Formula  Space group  Case  Functional  Remark  Result  measured
tetragonal Sn2ZrTiO6 (tin zirconium titanium oxide)  P4mm, no. 99  -  hybrid DFT (HSE06)  -  calculated lowest direct band-gap energy E_dir 3.651 eV  -
gamma'-molybdenum monocarbide  -  -  DFT (PBEsol)  -  enthalpy of formation -0.12 eV per atom  MoC (phase not stated): formation enthalpy -2 kcal/mol (298 K)
HfPtSi2  Pmn21  -3% biaxial strain in the (100) plane  DFT (PBE)  -  maximum distance from Si to its first-shell neighbors 2.837 Å; strain component in the direction normal to (100) 3.600 %  -
orthorhombic TiNiGePb  Pmn21, no. 31  -  DFT (LDA)  doubtful: it includes the strain energy of another functional's geometry  enthalpy of formation -0.27 eV per atom  -
WMo3O12  Pm  -  DFT (PBE)  doubtful: it includes the strain energy of another functional's geometry  enthalpy of formation -1.94 eV per atom  -
orthorhombic Ti2SiGe  Pmmm, no. 47  (100)-plane biaxial strain: -1.2%  DFT (PBE)  -  lowest zone-centre optic mode frequency (negative when imaginary) 96.31 cm-1  -
tetragonal RbYMo2O6 (rubidium yttrium molybdenum oxide)  P4/mmm, no. 123  using the RbYV2O6 cell parameters  DFT (PBEsol)  -  DOS at the Fermi level 0.316 states/eV per atom  -
MgZn  P-6m2  -  DFT (PBEsol)  -  V/N 17.4 Å3/atom  -
rhombohedral Cd2SeTe  R-3m, no. 166  -  DFT (PBE)  -  V/N 26.2 Å3/atom  -
tetragonal Ag-Cu-Ni-Sn compound Ag3CuNi2Sn2  P-4m2, no. 115  -0.8% strain applied along the [100] axis  DFT (PBE)  -  mean density of states in a window of roughly ±0.2 eV centred on EF 0.449 states/eV per atom; strain energy 0.187 meV per atom; uniaxial stress σ (positive in tension) -0.330 GPa  -
monoclinic HfTiGe2O8  Pm, no. 6  +0.8% strain applied along the [010] axis  DFT (PBEsol)  -  calculated VBM–CBM gap 3.45 eV  -
omega-elemental tantalum  -  -  DFT (PBEsol)  doubtful: the average over energy may be far from the value at the Fermi level itself, and can even change the other way  mean density of states in a window of roughly ±0.2 eV centred on EF 1.037 states/eV per atom  -
orthorhombic CsPbClI2  Pmmm, no. 47  at a pressure of 2 GPa  DFT (PBE)  -  calculated lowest direct band-gap energy E_dir 2.388 eV  -
tetragonal Ca2VGe2O8  P4bm, no. 100  -  DFT (r2SCAN)  -  total magnetic moment per atom 0.08 μ_B/atom  -
orthorhombic TiGeO4  Cmmm, no. 65  -  DFT (PBE)  -  lattice parameter a 6.478 Å; b-axis length 6.505 Å; unit cell dimension c 2.920 Å; calculated density 4.980 g/cm^3; mean NN distance 1.930 Å; d_min(Ti–first shell) 1.945 Å  -
orthorhombic SnGe9 (tin germanide)  Imm2, no. 44  +0.8% strain applied along the [001] axis  DFT (PBEsol)  -  mean density of states in a window of roughly ±0.2 eV centred on EF 0.034 states/eV per atom; strain energy 0.335 meV per atom; uniaxial stress σ (positive in tension) 0.657 GPa  -